First-principles data

FeIr (space group #166) was studied in DFT-PBEsol (remark: doubtful: the average over energy may be far from the value at the Fermi level itself, and can even change the other way), where its electronic density of states near the Fermi level (within about 0.4 eV) equals 0.912 states/eV per atom.

Pd₂Ni₆Ge₇Si (space group #6) (ε_biax = +0.5% in the (001) plane) was studied in rSCAN, where its electronic density of states near the Fermi level (within about 0.4 eV) equals 0.291 states/eV per atom.